ScTeCl in #12 by r2SCAN+rVV10 -> crystal density 4.04 g/cm³, E_hull (compound itself excluded from the hull) 54 meV atom⁻¹, cohesive energy E_c 4.54 eV/atom